First-principles data

According to HSE06, SnCdMgO₃ in #156 has a theoretical band gap Eg of 0.86 eV.
According to r2SCAN+D3(BJ), zinc-blende AlP in F-43m has a theoretical band gap Eg of 1.97 eV. In the lab, it shows a band gap of 2.45 eV (300 K, indirect).
According to PBE, Pb2LaTaO6 in C2/m (on the lattice of Ba2LaTaO6) has a theoretical band gap Eg of 1.89 eV.
According to PBE, GeZnSSe in P-6m2 has a theoretical band gap Eg of 0.51 eV.
According to PBE, AlIr₂Si₂ in #164 has a theoretical band gap Eg of 0.00 eV.
At the r2SCAN level, Mo₄HfN₅ in #12 shows a theoretical band gap Eg of 0.00 eV.
At the B3LYP level, Mg₃SeTe₂ in #119 shows a theoretical band gap Eg of 3.51 eV.
At the PBE level, PbZrBa₂O₆ in #123 (remark: doubtful) shows a theoretical band gap Eg of 0.20 eV.
According to PBE+U, AlCuLa₄O₈ in #12 (-2.4% (010) biaxial strain) has a theoretical band gap Eg of 0.66 eV.
At the HSE06@PBE level, Li₂NaF₃ in #11 shows a theoretical band gap Eg of 9.72 eV.
According to PBEsol, Sn₂GeSiTe₈ in #47 has a theoretical band gap Eg of 0.00 eV.
According to r2SCAN, Al₂GaCu₂ in #156 has a theoretical band gap Eg of 0.00 eV.
At the PBE level, Pd₂Pt in #139 (keeping the PtNi₂ lattice) shows a theoretical band gap Eg of 0.00 eV.
According to r2SCAN, alpha-quartz SiO2 in P3221 (+1% biaxial strain in the (0001) plane) has a theoretical band gap Eg of 6.52 eV. Measurements on unstrained SiO2 (quartz, P3121) find a band gap of 9.0 eV (approximate).
According to LDA, Sb₂AsPF in #12 has a theoretical band gap Eg of 0.00 eV.
At the LDA level, Ge₂BiSb₃Te₈ in #6 (remark: doubtful: the k-points may have missed a band edge, or a crossing of bands) shows a theoretical band gap Eg of 0.25 eV.